DFT results

When the neutral C vacancy (V_C) in C2Hf3N3Ti2 (R-3m, rhombohedral) (periodic cell with 40 atoms) is calculated with GAM, the density of states within about 0.4 eV of the Fermi level is 0.327 states/eV per atom.
We ran PBEsol on Pt substituting for Fe in YFe2SiP (I4mm) (1 in 10) and found that its density of states within about 0.4 eV of the Fermi level is 0.561 states/eV per atom.
We ran N12 on a substitutional Al impurity at the Fe site (Al_Fe) in Fe2NiPt (I4/mmm, tetragonal) (1-in-16 replacement) and found that its density of states within about 0.4 eV of the Fermi level is 0.826 states/eV per atom, its spin polarisation near the Fermi level is -32.93 % and its largest spin moment on one atom is 2.591 μB.
We ran r2SCAN-L on As2Pd4Sc (P42/mnm, tetragonal) and found that its density of states within about 0.4 eV of the Fermi level is 0.590 states/eV per atom.
When the neutral Nb vacancy (V_Nb) (site 1 of 3) in C2Nb5 (P-1, triclinic) (periodic cell with 28 atoms) is calculated with r2SCAN, the density of states within about 0.4 eV of the Fermi level is 0.641 states/eV per atom.
When Bi substituting for Mn in rock-salt MnN (Fm-3m) (1 in 16) is calculated with HSEsol (remark: not the ground state), the density of states within about 0.4 eV of the Fermi level is 0.212 states/eV per atom, the spin polarisation near the Fermi level is 85.80 % and the largest spin moment on one atom is 3.894 μB.
When the neutral Au vacancy (V_Au) (site 2 of 5) in Ag3Au12Mn (P4/mmm, tetragonal) (periodic cell with 32 atoms) is calculated with PBEsol (remark: doubtful), the density of states within about 0.4 eV of the Fermi level is 0.350 states/eV per atom.
We ran r2SCAN on a substitutional Mn impurity at the Ni site (Mn_Ni) (site 3 of 7) in GeIrNi7Si7 (Pm, monoclinic) (dopant: Mn, 7.14%) and found that its density of states within about 0.4 eV of the Fermi level is 0.295 states/eV per atom, its spin polarisation near the Fermi level is -9.65 %, its net spin moment of the cell is 2.199 μB and its largest spin moment on one atom is 2.222 μB.